Simulation summary

| crystal | symmetry | functional | result |
|---|---|---|---|
| Tb2ReC2 | Pnma | r²SCAN | states at Fermi level with spin-orbit coupling 0.37 per eV per atom |
| Cu2Au7Al2 | C2/m, monoclinic | r²SCAN | states at Fermi level with spin-orbit coupling 0.30 per eV per atom |
| NiPtP | P21/m, monoclinic | r²SCAN | states at Fermi level with spin-orbit coupling 0.43 per eV per atom; cohesive energy with spin-orbit coupling 4.79 eV/atom |
| BaPt2Ga | P63/mmc, hexagonal | r²SCAN | states at Fermi level with spin-orbit coupling 0.42 per eV per atom |
| IrCuZn2 | Pmmn, orthorhombic | r²SCAN | states at Fermi level with spin-orbit coupling 0.28 per eV per atom; cohesive energy with spin-orbit coupling 3.50 eV/atom |
| La4Pd3Au | Pmm2, orthorhombic | r²SCAN | states at Fermi level with spin-orbit coupling 0.79 per eV per atom |
| Sn3SeS3 | Cmcm | r2SCAN+rVV10 | states at Fermi level with spin-orbit coupling 0.38 per eV per atom |
| HfV2Ni4As4 | Pm, monoclinic | r²SCAN | states at Fermi level with spin-orbit coupling 0.35 per eV per atom |
| Sc5Ru4Hg | P4/mmm, tetragonal | r²SCAN | states at Fermi level with spin-orbit coupling 0.54 per eV per atom |
| Ba2Pt4In3Bi | P-4m2, tetragonal | r²SCAN | states at Fermi level with spin-orbit coupling 0.40 per eV per atom |
| Sr3Rh4Bi4 | I-43m | r2SCAN+rVV10 | states at Fermi level with spin-orbit coupling 0.57 per eV per atom |
| Ba2Rh3IrSn4 | P-4m2, tetragonal | r²SCAN | states at Fermi level with spin-orbit coupling 0.59 per eV per atom |